Computed values

| Formula | Space group | Case | Method | Result |
|---|---|---|---|---|
| Ge | Fd-3m | substitutional Sn on the Ge site at the (111) intrinsic stacking fault, net charge 0 e | r2SCAN (VASP) | net atomic charge of Sn from Bader analysis, site nearest the fault plane 0.3 e; distance from Sn on the site closest to the fault plane to its nearest Ge neighbor 2.596 Å; off-center displacement of Sn at the site closest to the fault plane 0.01 Å; Bader charge on Sn in the bulk-like region far from the fault 0.3 e; smallest tin–germanium separation well away from the fault 2.591 Å; off-site shift Δr(Sn) at a site remote from the fault 0.00 Å |
| one Sn atom on free-standing monolayer h-BN with a 21.8° tilt boundary of pentagons and heptagons, with N-N bonds | - | where it lands from above | r2SCAN+rVV10 | net Bader charge of Sn 1.23 e; Hirshfeld moment on Sn 0.00 μB; total spin moment M_tot 0 μB; shortest tin–nitrogen distance 2.06 Å |
| tetragonal rutile SnO2 | - | point defect H_i, charge +1, atom: Sn with 6 O at 2.02 to 2.21 Å, 2.6 Å from the defect | r²SCAN | ground-state Bader charge of Sn 2.56 e; Bader charge difference Δq of Sn (defective minus pristine crystal) -0.02 e |
| MoSi2 | I4/mmm | Sn migration by the vacancy mechanism, on Si's site, paired with a vacancy of Si | r²SCAN | Bader charge on Sn in the most stable configuration 0.29 e; local magnetic moment on Sn in the most stable configuration 0.0 μB; defect-induced volume change upon relaxation, lowest-energy state 6.1 Å^3; shortest Sn–Mo interatomic distance in the most stable configuration 2.62 Å; shortest Sn–Si interatomic distance in the most stable configuration 2.64 Å |
| AlN | P63mc | substitutional Sn solute on the N site at the (0001) deformation fault (I2), net charge -1 e | r²SCAN | net atomic charge of Sn from Bader analysis, site nearest the fault plane -2.62 e; nearest-neighbour distance of Sn at the site closest to the fault plane 2.321 Å; Bader charge on Sn in the bulk-like region far from the fault -2.70 e; dNN(Sn) far from the fault 2.324 Å |